Calculated properties

Formula & Symmetry & System & Method & Remark & Result \\
\hline
polar o-Hf$_{0.5}$Zr$_{0.5}$O$_2$ with 6.25% of the cations replaced by La and 1.56% of the O sites left vacant as compensation & - & (111) film at +2% biaxial strain, one quasi-random Hf15Zr15La2O63 cell & r2SCAN+rVV10 & - & effective coordination number of La 6.6; average bond length of La 2.411 Å; effective coordination number of Hf 6.6; average bond length of Hf 2.142 Å; effective coordination number of Zr 6.4; average bond length of Zr 2.148 Å \\
CoAl & Pm$\bar{3}$m & slip by 1/2[1-11] on (110), under 2% compressive biaxial strain in the plane & LDA on r2SCAN geometries & not checked against measurements & γ$_{us}$ (normal relaxation only) 1481 mJ/m²; GSFE at full slip (normal relaxation only) 1366 mJ/m² \\
a-AlOF & - & reaction Al* + 3 F* + CO(g) → Al vacancy + AlF3(CO)(g) at a top Al atom (originally bonded to 4 F and 2 O), in a rebuilt form of the surface, 1.39 nm² cell & ωB97M-V//r2SCAN+rVV10 & not checked against measurements; one site of one small amorphous model & net reaction energy per atom removed 4.78 eV \\
silicon (100)-(2×1) surface in which every dimer carries one NH$_2$ group and one hydrogen atom (NH$_2$ always on the same side of the row) & - & (dimethylamino)trimethylsilane adsorbed, 1.18 nm² cell & rev-vdW-DF2//r2SCAN+rVV10 & not checked against measurements & adsorption energy of the intact molecule, negative when bound -0.49 eV \\
gaseous CoCl2(OH)⁺ & - & quartet, rearranged, cation of: dichloro(hydroxo)cobalt & ωB97X-D3(BJ) & - & Co-Cl distance (min.) 2.054 Å; Co–O interatomic distance 1.962 Å \\
W(CH$_3$)$_2$(a) → W(CH$_2$)(CH$_3$)(a) + H(a) on the W(110) facet & - & - & RPBE//rev-vdW-DF2 & this method puts whole depositions too far uphill & reaction energy with each species adsorbed separately -0.02 eV \\
aqueous reaction SiF2(NH2)(N(SiH3)2) + H3PO4 → SiF2(NH2)(OP(O)(OH)2) + SiH3(NHSiH3) & - & undissociated molecules at 1 mol/L in pure water, no explicit solvent & ωB97M-V/C-PCM//B3LYP-D4 & checked against only a few measurements & Gibbs free energy of reaction at 25 °C -30.3 kJ mol⁻¹ \\
rock-salt phase of GaN containing 12.5 at.% Mg (cation basis) with a compensating N-site vacancy fraction of 4.17% & - & stress-free, one quasi-random Ga42Mg6N46 cell & HSE06 on r2SCAN+rVV10 geometries & the same calculation in r2SCAN+rVV10 missed its lab check & energy above the wurtzite phase 662.8 meV per formula unit \\
bare Cu(100) & - & ordered monolayer of the carboxylic acid C7H6O2 (R-COOH → RCOO* + ½ H2, R = phenyl), 5.26 molecules per nm², 2 per cell & rev-vdW-DF2 & - & average number of bonds formed with the substrate 2.5 per molecule; mean bond length between adsorbate O and surface Cu 2.02 Å \\
NiAl & Pm-3m & Zr on Al's site & r²SCAN & not checked against measurements & solution energy of Zr relative to bulk Zr and bulk Al 1.22 eV \\
a-InGaZnO$_4$ & - & Zn atom (bonded to 4 O; 3.71 Å from the defect) at interstitial H (charge -1; as a hydroxyl; nearest metals Zn at 2.1 Å, Ga at 2.4 Å, In at 2.5 Å, Zn at 2.6 Å and Zn at 2.7 Å) & LAK on r2SCAN geometries & such values missed their lab check; a learned potential made the glass; metals trap two of the electrons, and in HSE06 such forms are almost never as stable as charge +1; includes a lasting rearrangement of the glass & ⁶⁷Zn quadrupole coupling constant (C_Q) 33.7 MHz \\
complex of RhClF$_5$ with SiH$_2$ClF formed when RhF$_6$ and SiH$_2$Cl$_2$ exchange ligands in the gas phase & - & quartet & PBE0-D3(BJ)//ωB97X-D3(BJ) & not checked against measurements & ΔH_298 with respect to the isolated reactants -157.6 kJ mol⁻¹ \\
aqueous cleavage of the Si-Si bond of SiH(OH)-SiH2 in the ring SiH(OH)(SiH2)3 (a cluster model of amorphous silicon) by F⁻ & - & 3 further explicit waters, etchant at 1 mol/L, associative path & r2SCAN-D4/SMD//B3LYP-D4 & this method missed its lab check; in ωB97M-V/SMD it lies below a neighboring minimum, so is no barrier from that side & ΔG‡ of TS2 (Si–Si scission, 25 °C) measured from the separated reactants 14.6 kJ mol⁻¹ \\
the gas-phase dissociative electron attachment e⁻ + AlMe3(OH2) → AlMe3⁻ + H2O & - & - & r2SCAN-D4//ωB97X-D3(BJ) & not checked against measurements & minimum energy thermochemically required for the reaction at 0 K 0.63 eV \\
isolated Sr⁰–Cs⁰ atom pair & - & lowest electronic state found, classical scattering by the repulsive part of the potential, by centre-of-mass energy & scalar-relativistic CCSD(T) & not checked against measurements; less sure, as one determinant describes the pair poorly & momentum transfer cross-section σ$_{mt}$ at a collision energy of 3000 eV 1.01 Å² \\
(0001)-oriented β-Si$_3$N$_4$ with 6.0 NH$_2$ and 6.0 NH surface species per nm² & - & band of the Mo-N stretch of N bonded to Mo and Si (mixed with the twist of NH2 bonded to two Si; Si-N stretch of N bonded to Mo and Si; one mode per cell) at the reacting site before the step N-MoF5* + NH3 → N-MoF4(NH2)* + HF (earlier: MoF6 binds at N-H and loses F as HF; one surface proton had also moved), 1.5 nm² cell & PBEsol & such values missed their lab check in r2SCAN+rVV10 & harmonic frequency 1070 1/cm \\
nitrogen substituting for oxygen in amorphous indium gallium zinc oxide (In:Ga:Zn = 2:1:1) & - & at an O site originally bonded to Zn at 1.91 Å, Zn at 1.95 Å, In at 2.18 Å, In at 2.28 Å & HISS & a learned potential made the glass; not checked against measurements, and a related check on crystals missed; one site in one model & (+1/−1) charge transition level below the CBM 1.18 eV; (+1/−1) charge transition level above the VBM 2.20 eV \\
a-InZnO (In:Zn = 5:1) & - & O atom (bonded to 3 In and 1 Zn at 1.96 to 2.42 Å), defect-free, quenched sample 1 & r2SCAN with semicore states & such values missed their lab check; a learned potential made the glass & ¹⁷O quadrupolar coupling constant C_Q 3.08 MHz \\
methylated amorphous SiO$_2$ as a model for SiOCH, with 2.8 Si–CH$_3$ nm⁻² and 1.4 OH nm⁻² & - & reaction O-H* + HfCl4 → O-HfCl3* + HCl, 1.45 nm² cell, gas at 10 Pa & transition-state theory on HSE06-D3(BJ)//r2SCAN+rVV10 & not checked against measurements; one patch of a glass that a learned potential made; the slab may have a lower form & E$_a$,des of the gaseous product at 250 °C (Arrhenius) 0.24 eV; decadic logarithm of the rate constant for release of the gaseous product from the surface in s⁻¹ at 250 °C 11.6 \\
Ru(0001) with 25% of its top-layer atoms replaced by Ag & - & - & r2SCAN+rVV10 & the slab's magnetism may be an artefact; the added element's arrangement is assumed & electron work function 5.0 eV \\
bare RuAl(110) surface & - & surface Ru atom (bonded to 6 Al and 4 Ru, and to 2 Br of the adsorbate; 0.3 Å above the adsorbate-free surface's top heavy atom) beside reacted SiBr4 (split into BrSi (on Ru), 2 × Br (on Al and Ru) and Br (on Ru)), coverage 1.00 per nm² & r2SCAN on r2SCAN+rVV10 geometries & other products may be lower & ground-state QTAIM charge of Ru -1.25 e; Bader atomic charge q(Ru) in the core-hole final state, hole charge counted -1.15 e \\
isolated Pd⁰–Au⁰ atom pair & - & lowest electronic state found, classical scattering by the repulsive part of the potential, by centre-of-mass energy & scalar-relativistic CCSD(T) & not checked against measurements & momentum transfer cross-section σ$_{mt}$ at a collision energy of 100 eV 5.47 Å² \\
cation-codoped polar orthorhombic ZrO$_2$ containing La (6.25% of cation sites) and Ta (6.25% of cation sites) & - & (001) film at -2% biaxial strain, one quasi-random Zr28La2Ta2O64 cell, single domain, axis 1 the long one and 3 along the polarization as counted from fluorite & r2SCAN+rVV10 & not checked against measurements & out-of-plane d$_{33}$,f of a substrate-clamped film -3.52 pm/V \\
amorphous HfO$_2$ film on amorphous InGa$_3$Zn$_2$O$_8$ & - & Ga atom (bonded to 6 O at 1.89 to 2.30 Å; 2.2 Å into the amorphous InGa3Zn2O8 from the interface) in a stack & r2SCAN ΔSCF on HSE06 geometries & atoms' shifts narrowly missed their lab check; one small model of the interface & gallium 2p binding energy minus its average over the interior of the amorphous InGa$_3$Zn$_2$O$_8$ layer -0.26 eV \\